* antiparallel bilayer of WS2 sliding from AbA BaB to AbA CbC stacking, stacking listed bottom to top, anions in uppercase: optB86b-vdW (remark: not checked against measurements) lattice constant (fixed at the lone layer's) 3.168 Å
* amorphous SiO₂ with 4.1 OH/nm², band of the O-H stretch of hydrogen-bonded OH bonded to Si (one mode per cell) at the reacting site after the step O-H* + O-MoCl4* → (O)2MoCl3* + HCl (earlier: MoCl5 binds at O-H and loses Cl as HCl), A_cell = 1.5 nm²: GGA-PBEsol (remark: one small patch, and a learned potential made the glass; the product may have lower forms) mean length of the stretching bonds 0.994 Å
* WO3 (P21/c), B on O's site, on the 4e site with 2 W neighbours at a mean 1.91 Å: HSE (remark: a lower state may be missing; a less sure level; may be too shallow; an unsure finite-size correction; the host's gap is unsure) transition level above valence band (+5/+4) 2.80 eV, transition level below conduction band (+5/+4) 0.30 eV
* B-doped orthorhombic Pbcn HfO₂ with 12.5% of cation sites doped and charge-compensating O vacancies on 3.12% of O sites, relaxed lattice parameters and positions (zero stress), one Hf₂₈B₄O₆₂ SQS, no configurational averaging: HSE06 on r2SCAN+rVV10 geometries (remark: not checked against measurements) highest filled level relative to the polar Pca21 phase's (aligned at the anions) -0.35 eV, lowest empty level relative to the polar Pca21 phase's (aligned at the anions) 0.16 eV
* Al(CH₃)Br₂(ads) → Al(CH₃)Br(ads) + Br(ads) on Al-terminated Al₃Ta(110): optB88-vdW//rev-vdW-DF2 (remark: this method puts whole depositions too far uphill) reaction energy (each species adsorbed separately) 0.39 eV
* beta-Ga2O3 (C2/m), Au on Ga's site, on the 4i site with 6 O neighbours at a mean 2.00 Å: HSE zero phonon line (electron capture at charge +1) 2.21 eV, relaxation energy (electron capture at charge +1) 1.23 eV, mean phonon energy (electron capture at charge +1) 63 meV, lower bound on the Huang Rhys factor (electron capture at charge +1) 19.6, classical barrier to nonradiative capture (electron capture at charge +1) 0.19 eV, emission peak if radiative (electron capture at charge +1) 0.97 eV
* a free-standing (011) film of 5 cation layers cut from polar orthorhombic (Pmn21) HfO2, indexed on a 3.4 × 5.1 × 3.8 Å cell, with 2 H2O taken up on each face per 43 Å² cell, faces named by its polarization as cut: one-shot HSE06 on r2SCAN+rVV10 orbitals and geometries (remark: not checked against measurements) energy of the crystal that it was cut from relative to the bulk monoclinic (P21/c) phase 136.2 meV per cation
* gas-phase dissociative ionization e⁻ + RhMeCl2 → RhMeCl⁺ + Cl + 2 e⁻: r2SCAN-D4//ωB97X-D3(BJ) (remark: not checked against measurements; a ground state's spin is unsure) thermochemical threshold energy at 0 K 11.86 eV
* amorphous In-Ga-Zn oxide (In:Ga:Zn = 3:1:2), In atom (neighbours O at 2.09, 2.13, 2.30 and 2.34 Å; H at 1.74 Å; nearest metal Ga at 3.07 Å; 1.74 Å from the defect) at interstitial H (charge -1; as H on metal; nearest metals In at 1.7 Å, Ga at 2.9 Å, In at 3.0 Å, In at 3.4 Å and In at 3.4 Å): r²SCAN (remark: such values missed their lab check, which had only other elements; a learned potential made the glass; usually not the lowest form at this charge; the sign means little, as η is near 1) quadrupole coupling C_Q of ¹¹⁵In 418 MHz, field-gradient asymmetry η 0.92
* Mo(110) surface with a 1/2 ML (2×1) oxygen overlayer in threefold sites, reacted XeF2 (split into Xe (with no bond to the surface) and 2 × F (on Mo)), θ = 0.89 nm⁻²: r2SCAN on r2SCAN+rVV10 geometries (remark: other products may be lower) work function with the adsorbate 5.25 eV
* pristine Ru(0001), surface Ru atom (bonded to 9 Ru, and to Se of the adsorbate; level with the adsorbate-free surface's top heavy atom) beside reacted H2Se (split into Se (on Ru) and 2 × H (on Ru)), θ = 0.99 nm⁻²: r2SCAN on r2SCAN+rVV10 geometries (remark: other products may be lower) Bader charge of Ru (ground state) 0.01 e, Bader charge of Ru (with the core hole, counting its charge) -0.28 e
* hydroxylated m-ZrO₂(-111) with 4.5 bridging OH/nm², reaction [C6H5N]H* + Ru(EtCp)2 → [C6H5N]Ru(EtCp)* + EtCpH (Ru(EtCp)2 = bis(ethylcyclopentadienyl)ruthenium) at a full inhibitor layer of aniline (bound by aniline + OH* → C6H6N* + H2O; 2.3 per nm²), less one molecule per cell,, slab cell with a surface area of 1.33 nm²: r2SCAN+rVV10 reacting H-C distance at the transition state 1.29 Å, reacting Ru-N distance at the transition state 2.21 Å, reacting N-H distance at the transition state 1.47 Å, reacting Ru-C distance at the transition state (shortest of 5) 2.15 Å, reacting Ru-C distance at the transition state (longest of 5) 3.16 Å
* the gas-phase ligand exchange Ga(CH3)3 + SiH(CH3)3 → GaH(CH3)2 + Si(CH3)4: transition-state theory with Eckart tunneling on PBE0-D3(BJ)//ωB97X-D3(BJ) (remark: not checked against measurements) log10 of the rate constant in cm³ molecule⁻¹ s⁻¹ (100 °C, high-pressure limit) -30.9, log10 of the rate constant in cm³ molecule⁻¹ s⁻¹ (200 °C, high-pressure limit) -27.7, log10 of the rate constant in cm³ molecule⁻¹ s⁻¹ (300 °C, high-pressure limit) -25.5, log10 of the rate constant in cm³ molecule⁻¹ s⁻¹ (400 °C, high-pressure limit) -23.9
* low-density a-InGaZnO₄ (ρ = 4.75 g/cm³), O atom (bonded to 1 In, 1 Ga and 2 Zn; 2.71 Å from the defect) at an O vacancy holding one H (charge -1; as H on metal; the missing O was bonded to 2 In, 1 Ga and 1 Zn; nearest metals Ga at 1.7 Å, Zn at 2.6 Å, In at 2.6 Å, In at 3.0 Å and Zn at 3.4 Å): HSE06 on r2SCAN geometries (remark: such values missed their lab check; a learned potential made the glass; it may ionize in a larger cell; metals trap two of the electrons, and in HSE06 such forms are almost never as stable as charge +1; includes a lasting rearrangement of the glass) quadrupole coupling C_Q of ¹⁷O 2.31 MHz
* polar Pca2₁ ZrO₂ containing Ba on 3.12% of cation sites together with compensating O-site vacancies on 1.56% of O sites, Zr₃₁BaO₆₃ SQS supercell, one configuration, matched to the polar phase's (111) plane at -3% biaxial strain, own lowest-energy orientation: r2SCAN+rVV10 mean Bader charge of Ba 1.52 e, mean Bader charge of Zr 2.68 e, mean Bader charge of O -1.34 e
* CN* ⟶ C* + N* on Mo₃Si(110) with Si termination: harmonic transition-state theory on optB88-vdW//rev-vdW-DF2 (remark: the same calculation in rev-vdW-DF2 missed its lab check on barriers; the barrier may be too low, as DFT didn't follow the whole path) log10 of the forward rate constant in s⁻¹ (200 °C) 1.6, log10 of the forward rate constant in s⁻¹ (300 °C) 3.5, log10 of the forward rate constant in s⁻¹ (400 °C) 4.9, log10 of the backward rate constant in s⁻¹ (300 °C, per site at unit coverages) 6.6
* a-In–Ga–Zn–O with cation ratio In:Ga:Zn = 5:1:6, Ga atom (bonded to 5 O at 1.81 to 2.09 Å), defect-free, melt-quenched sample 4: r²SCAN (remark: such values missed their lab check; a learned potential made the glass) quadrupole coupling C_Q of ⁷¹Ga 10.3 MHz, field-gradient asymmetry η 0.63
* CuAu-I ordered In₀.₅Ga₀.₅As, Ti interstitial migration, an ordered alloy, path: the lowest for long-range travel within one plane, charge +2: r²SCAN (remark: a rival form or path lies close; not checked against measurements) migration barrier at a hydrostatic volume change of -1.5% 0.992 eV, migration barrier at a hydrostatic volume change of +1.5% 0.845 eV, migration barrier at -2% biaxial strain in the (001) plane 0.992 eV, migration barrier at +2% biaxial strain in the (001) plane 0.858 eV, migration barrier at -1% strain under uniaxial stress along [100] of the tetragonal cell in the most favourable orientation 0.938 eV, migration barrier at +1% strain under uniaxial stress along [100] of the tetragonal cell in the most favourable orientation 0.905 eV
* hydrogenated amorphous SiCN with 39 atomic percent hydrogen (simulated as Si₃₆N₂₂C₂₈H₅₄), one triplet O2 molecule, at the saddle point of the hop through one cell's limiting aperture, centered 1.9 Å from the closest atom of the undeformed glass, nearest contact O–H 2.30 Å: r2SCAN+rVV10 (remark: the glass is a bond-switching model; the search can miss sites where the gas takes an electron or reacts) Bader charge of the molecule -0.04 e, share of the free molecule's spin that stays on it 0.98, bond length in the molecule 1.225 Å, largest displacement of an atom of the glass 0.86 Å, strain energy of the glass 0.12 eV
* electron-impact ion-pair formation from gas-phase ZrF(NH₂) giving Zr(NH₂)⁺ and F⁻: B2GP-PLYP-D3(BJ)//ωB97X-D3(BJ) (remark: not checked against measurements; a ground state's spin is unsure) thermochemical threshold energy at 0 K 9.33 eV
* amorphous In₂O₃, O atom (bonded to 3 In at 2.02 to 2.20 Å), defect-free, melt-quenched sample 4: LAK on r2SCAN geometries (remark: such values missed their lab check; a learned potential made the glass) quadrupole coupling C_Q of ¹⁷O 5.17 MHz
* tantalum metal (#229), under uniaxial tension along [210], all other stress components relaxed: GGA-PBEsol (remark: the same calculation in r2SCAN missed its lab check) ideal tensile strength (first peak of the true stress) 17.8 GPa
* decomposition of adsorbed CH₃N(C)CH₂CHNC to adsorbed CH₃N(C)CH₂CH and adsorbed CN on Al/Co-terminated CoAl(110): RPBE//rev-vdW-DF2 activation barrier from the adsorbed reactant 1.03 eV
* otherwise H-covered Ge(001)-2×1, with its top layer of Si, band of the Si-Cl stretch of Cl bonded to Si (one mode per cell) at the reacting site before the step Cl* + H* → HCl(g) (with both atoms from the first of two neighbouring top atoms that aren't dimerised (SiH-Cl and SiH-H); each site atom also has an outer H), A_cell = 2.6 nm²: rev-vdW-DF2 mean length of the stretching bonds 2.091 Å
* bare W(110) surface, inhibitor layer of trimethoxy(phenyl)silane (bound by SiPh(OMe)3 → SiC9H13O3* + ½ H2), in-plane cell area 1.48 nm², areal density of 0.7 molecules/nm²: r2SCAN+rVV10 work function 3.57 eV
* silicon, H–vacancy defect pair (Hᵢ–V_Si), charge +1, C3v symmetry, local vibrational mode: the highest of 2, mainly a stretch of Si-H: r²SCAN harmonic wavenumber 2196 cm-1, harmonic wavenumber (64-site cell, one k-point) 2153 cm-1, harmonic wavenumber (D in place of the defect's H) 1578 cm-1, harmonic wavenumber (³⁰Si in place of ²⁸Si at a Si 1.48 Å from the defect's H) 2193 cm-1
* indium(III) arsenide, C-for-As substitution (CAs), defect charge -1, concentration 1e20 cm⁻³, carrier-phonon scattering not included: r2SCAN + T-matrix and Boltzmann transport (remark: this method missed its lab check on dopants that give free carriers; the defect's scattering is probably a little low; the host's gap nearly or wholly closes in this functional) lattice thermal conductivity at 300 K (free paths limited by boundaries to 20 nm) 2.81 W/(m K), lattice thermal conductivity at 300 K (free paths limited by boundaries to 100 nm) 5.86 W/(m K), lattice thermal conductivity at 300 K (free paths limited by boundaries to 1000 nm) 11.8 W/(m K)
* amorphous Ga-Zn oxide (Ga:Zn = 5:1), O atom (bonded to 2 Ga and 1 Zn; 2.84 Å from the defect) at an O vacancy holding one H (charge +1; as H on metal; the missing O was bonded to 3 Ga; nearest metals Ga at 2.0 Å, Ga at 2.4 Å, Ga at 2.5 Å, Ga at 3.1 Å and Zn at 3.5 Å): HSE06 on r2SCAN geometries (remark: such values missed their lab check; a learned potential made the glass; the sign means little, as η is near 1) quadrupole coupling C_Q of ¹⁷O -3.83 MHz
* isolated Sb atom on defective free-standing ML 1T-PtSe₂ (one V_Se, upper Se sublayer), where the adatom comes to rest after approaching the upper face: r2SCAN+rVV10 Bader charge of Sb 0.72 e, Hirshfeld moment of Sb 0.12 μB, net spin moment 1 μB, shortest Sb-Pt distance 2.61 Å
* V_O + N near the interface of a-SiO₂ on a-InGaZnO₄ (model 2), z = 6.6 Å into amorphous InGaZnO₄, with z = 0 at interface 1: HSE (remark: one site in one model; a metastable level; includes a wider rearrangement of the stack; an unsure charge correction; this method missed its lab check) transition level above valence band of amorphous InGaZnO4 (+3/+2) 1.58 eV
* I2 basal stacking fault on (0001) in an hcp Ti₀.₅Zr₀.₅ random solid solution, no segregation: PBEsol on r2SCAN geometries (remark: the same calculation in r2SCAN missed its lab check) fault energy 193 mJ/m²
* *CH₃CH(CH₂)CH₃ → *CH₃C(CH₂)CH₃ + *H on the Al/Ir-terminated IrAl(110) facet: harmonic transition-state theory on RPBE//rev-vdW-DF2 log10 of the forward rate constant in s⁻¹ (200 °C) 7.6, log10 of the forward rate constant in s⁻¹ (300 °C) 8.6, log10 of the forward rate constant in s⁻¹ (400 °C) 9.3, log10 of the backward rate constant in s⁻¹ (300 °C, per site at unit coverages) 4.9